{"formula": "Si: the Si(001) surface with 2 B and 4 H added, structure a734d2", "xc": "PBEsol", "energy relative to the initial configuration [eV]": -1.09}